compound; symmetry; system; theory; remark; result
rhombohedral LaAlO₃; R3̄c; Mg–vacancy complex (Mg_Al–Va_Al), charge-state-specific ground-state geometry; HSE06 hybrid DFT; "rough, as the host's stress is far from linear; not checked against measurements"; "relaxation volume in charge state -2 with the Fermi level at the valence band maximum 13.5 Å^3; V_rel (q = -2, E_F = CBM) 16.4 Å^3; change in formation energy per unit tensile biaxial strain in the (001) plane for charge state -2 with the Fermi level at the valence band maximum -341 meV/%; rate of change of the formation energy with uniaxial-stress tensile strain along [100], q = -2, Fermi energy at the valence band edge, lowest value over orientations -98 meV/%; maximum strain derivative of the defect formation energy over orientations, uniaxial tension along [100], charge state -2, Fermi level at the VBM -56 meV/%"
monoclinic ZrO₂; P2₁/c; Y–vacancy complex (Y_Zr–Va_O), charge-state-specific ground-state geometry; r2SCAN meta-GGA; not checked against measurements; "relaxation volume in charge state -1 with the Fermi level at the valence band maximum 5.4 Å^3; V_rel (q = -1, E_F = CBM) 5.3 Å^3; change in formation energy per unit tensile biaxial strain in the (001) plane for charge state -1 with the Fermi level at the valence band maximum -84 meV/%; dE^f/dε under [100] uniaxial tension, charge state -1, E_F = E_V -57 meV/%"
β-Ga2O3; C2/m; Ca on Ga's site next to interstitial Ga, in its lowest form at each charge; HSE06 hybrid DFT; not checked against measurements; "relaxation volume ΔV_rel of the 0 charge state 32.2 Å^3; strain derivative of the formation energy in charge state 0 under tensile biaxial strain in the (001) plane -528 meV/%; strain coefficient of the formation energy for uniaxial stress along [100], tension positive, charge state q = 0 -160 meV/%"
Si; -; N–S complex (N_Si–S_Si), charge-state-specific ground-state geometry; DD-r²SCAN; -; "relaxation volume ΔV_rel of the 0 charge state -22.3 Å^3; strain derivative of the formation energy in charge state 0 under tensile biaxial strain in the (001) plane 174 meV/%; lowest slope of formation energy vs. tensile strain among defect orientations, uniaxial stress along [110], charge 0 9 meV/%; rate of change of the formation energy with uniaxial-stress tensile strain along [110], q = 0, highest value over orientations 153 meV/%"